* cubic WNiCoCu (space group F-43m): PBEsol+DMFT maximum dynamically screened moment of a d shell in the paramagnetic state 0.494 Bohr magnetons, largest instantaneous d-shell moment m_inst 1.501 Bohr magnetons, mass enhancement factor 1.494
* orthorhombic NiPd (space group Pmma), P = 9 GPa: PBEsol+DMFT maximum dynamically screened moment of a d shell in the paramagnetic state 0.590 Bohr magnetons, largest instantaneous d-shell moment m_inst 1.051 Bohr magnetons, mass enhancement factor 2.552
* V7Rh6 (space group R-3m): PBEsol+DMFT maximum dynamically screened moment of a d shell in the paramagnetic state 0.980 Bohr magnetons, largest instantaneous d-shell moment m_inst 2.189 Bohr magnetons, mass enhancement factor 1.599
* Zr2PtPdGa2 (space group P-6m2): PBEsol+DMFT maximum dynamically screened moment of a d shell in the paramagnetic state 0.006 Bohr magnetons, largest instantaneous d-shell moment m_inst 0.798 Bohr magnetons, mass enhancement factor 1.004